Simulation summary

At the r2SCAN+rVV10 level, substitutional magnesium on the germanium site in half-Heusler TiPtGe (1 of 8 replaced) shows a cell spin magnetic moment of 2 Bohr magnetons and a max. atomic spin moment ms of 0.617 Bohr magnetons.
According to vdW-DF3-opt2, the (11-20) surface plane of rhombohedral Ga4BAs3Sb2 (R3m, no. 160) (film thickness 6.0 Å) has an EA of 4.98 eV.
At the BEEF-vdW level, the (100) surface plane of tetragonal SrScAs (I4/mmm, no. 139) (film thickness 8.7 Å) shows a DOS near EF (about ±0.2 eV) of 1.042 states/eV per atom.
At the HSE06 hybrid DFT level, CrFe2Pd8 (C2/m) (remark: not the ground state) shows a DOS near EF (about ±0.4 eV) of 0.410 states/eV per atom, a spin polarization near the Fermi level of -27.59 % and a max. atomic spin moment ms of 3.771 Bohr magnetons.
At the HSE06 hybrid DFT level, the (010) surface plane of monoclinic KRuPb2O6 (P2_1/c, no. 14) (film thickness 12.5 Å) shows a DOS near EF (about ±0.2 eV) of 0.115 states/eV per atom, a spin polarization near the Fermi level of -19.25 % and a max. atomic spin moment ms of 1.437 Bohr magnetons.
According to HSE06 hybrid DFT, the (0001) surface plane of rhombohedral ZrTi6Ge4 (R-3m, no. 166) (film thickness 7.0 Å) has a theoretical E_gap of 0.00 eV.
According to DFT (PBEsol), cubic Sr2SiGeS6 (Fm-3m, no. 225) has a V/N of 20.7 A^3/atom.
At the PET-OMat-S (machine-learned potential) level, tetragonal MgZrNi2Bi2 (I-42d, no. 122) shows an elastic stiffness c44 of 47.71 GPa, a ν_VRH of 0.260, an aggregate compressional wave velocity VP of 4.215 km s⁻¹, a S-wave velocity of the polycrystalline material of 2.402 km s⁻¹ and a Debye temperature derived from elastic moduli of 290.8 K.
At the r2SCAN meta-GGA level, a neutral native rubidium interstitial in trigonal RbNiInCl6 (P312, no. 149) (vs. pure elements, 27 atoms/cell) shows a formation energy E_f of -1.41 eV.
According to HSE06 hybrid DFT, tetragonal Ba3InSe4Cl (I4/mcm, no. 140) has a theoretical widest DOS gap near the Fermi level EF of 3.285 eV and a theoretical highest occupied to lowest unoccupied eigenvalue gap of 3.285 eV.
According to r2SCAN meta-GGA, tetragonal ZrTi3Mn2 (P4/mmm, no. 123) has an E_form of -0.04 eV per atom.
According to r2SCAN+D3(BJ)-ATM, a neutral missing platinum atom in orthorhombic Ca3Pt2Rh2Ge4 (Immm, no. 71) (33-atom host supercell) has a DOS near EF (about ±0.4 eV) of 0.385 states/eV per atom.
At the HSE06 hybrid DFT level, the (100) surface plane of tetragonal Cd4HgTe5 (I-4m2, no. 119) (film thickness 4.6 Å) shows a mean nearest-neighbour (NN) spacing of 2.758 Å, a distance between the top and bottom atomic planes of the slab of 2.878 Å and a closest atom–atom distance of 2.754 Å.
At the r2SCAN meta-GGA level, the (110) surface plane of tetragonal Al2SiS (I-42d, no. 122) (film thickness 15.7 Å) shows an ionization potential of 5.27 eV.
At the HSE06 hybrid DFT level, trigonal Cr3WMo2C6 (P3m1, no. 156) shows a K0 of 392 GPa.
At the DD-r2SCANH level, substitutional selenium on the chlorine site (site 1 of 2) in rhombohedral Na2CaGeCl6 (R3, no. 146) (1 of 24 replaced) shows a theoretical widest DOS gap near the Fermi level EF of 3.026 eV, a theoretical highest occupied to lowest unoccupied eigenvalue gap of 2.802 eV, a cell spin magnetic moment of 1 Bohr magnetons and a max. atomic spin moment ms of 0.269 Bohr magnetons.
According to r2SCAN meta-GGA, tetragonal Y3Pd12Bi (P4/mmm, no. 123) has a lattice parameter a of 4.092 Å and a lattice constant c of 16.40 Å.
At the DFT (PBEsol) level, a neutral missing indium atom (14-fold site) in monoclinic SrAg4In8 (C2/m, no. 12) (26-atom host supercell) shows a DOS near EF (about ±0.4 eV) of 0.344 states/eV per atom.
According to MACE-MPA-0 (machine-learned potential), tetragonal PdNiCu (I4mm, no. 107) has a V/N of 12.9 A^3/atom.
According to HSE06 hybrid DFT, substitutional lead on the tantalum site in tetragonal TaNbRu6 (I4/mmm, no. 139) (1 of 4 replaced) has a DOS near EF (about ±0.4 eV) of 0.845 states/eV per atom.
According to DFT-LDA, P substituting for S (next to 1 Pt and 2 Sn) in Sn2PtS6 (C2/m) (1 in 18) has a theoretical widest DOS gap near the Fermi level EF of 0.655 eV and a theoretical highest occupied to lowest unoccupied eigenvalue gap of 0.000 eV.
At the r2SCAN meta-GGA level, substitutional beryllium on the nickel site in wolframite-type NiMoO4 (1 of 4 replaced) (remark: not the ground state) shows a lattice parameter a of 4.567 Å, a b lattice parameter of 5.729 Å, a lattice constant c of 4.821 Å, an average distance from the dopant site to its 6 nearest neighbors of 2.030 Å and a per-atom volume change ΔV/V0 of 0.198 %.
According to HSE06 hybrid DFT, Sr substituting for K (9-fold site) in KInBr3 (P-3) (1 in 8) has a lattice parameter a of 8.642 Å, a lattice constant c of 11.07 Å, an average distance from the dopant site to its 9 nearest neighbors of 3.337 Å and a per-atom volume change ΔV/V0 of -0.403 %.
At the r2SCAN meta-GGA level, the (11-20) surface plane of rhombohedral GaAl4N2As3 (R3m, no. 160) (film thickness 7.3 Å) (remark: doubtful: the cells may differ in a second way, such as a distortion that only some of them made, so their differences needn't come from the stated change) shows an EA of 3.50 eV.
At the BEEF-vdW level, Cs2K3CuBi2 (R3m) shows a V/N of 44.2 A^3/atom.
At the r2SCAN meta-GGA level, a neutral aluminum antisite on the copper site in tetragonal TiCuAl4 (I4/mmm, no. 139) (24-atom host supercell) shows a mean radial displacement of the defect's first coordination shell (positive outward) of 0.046 Å and a largest host-atom relaxation distance of 0.072 Å.
According to HSE06+D3(BJ), tetragonal Y2O2BrI (P4mm, no. 99) has a theoretical widest DOS gap near the Fermi level EF of 4.541 eV and a theoretical highest occupied to lowest unoccupied eigenvalue gap of 4.541 eV.
According to HSE06 hybrid DFT, orthorhombic Mg3Hf2TiPd6 (Cmmm, no. 65) has an E_form of -0.79 eV per atom.
At the MS-B86bl level, the (10-10) surface plane of trigonal Ag2CrO2 (P-3m1, no. 164) (film thickness 10.1 Å) shows a work function of 4.36 eV.
According to DFT-LDA, the (001) surface of Ir2NiO6 (P42/mnm) (4.6 Å film) has a theoretical E_gap of 0.00 eV.
According to r2SCAN meta-GGA, substitutional cobalt on the gold site in cubic Pt3Au (Pm-3m, no. 221) (1 of 8 replaced) has a DOS near EF (about ±0.4 eV) of 0.957 states/eV per atom, a spin polarization near the Fermi level of -5.60 %, a cell spin magnetic moment of 3.136 Bohr magnetons and a max. atomic spin moment ms of 2.356 Bohr magnetons.
According to vdW-DF-cx, Ag substituting for Pd in δ-Pd2Al3 (P-3m1) (1 in 18) has a DOS near EF (about ±0.4 eV) of 0.238 states/eV per atom.